Task: estimate the HSE06 on r2SCAN geometries result for an O atom (bonded to 2 Ga and 2 Zn; 3.80 Å from the defect) at an O vacancy (charge 0; the missing O was bonded to 1 In, 2 Ga and 1 Zn; nearest metals Ga at 1.5 Å, Ga at 1.7 Å, Zn at 2.2 Å, In at 2.4 Å and Ga at 3.5 Å) in a-InGaZnO4 (remark: such values missed their lab check; a learned potential made the glass).
Answer: ¹⁷O quadrupole coupling C_Q (eQV_zz/h) -3.29 MHz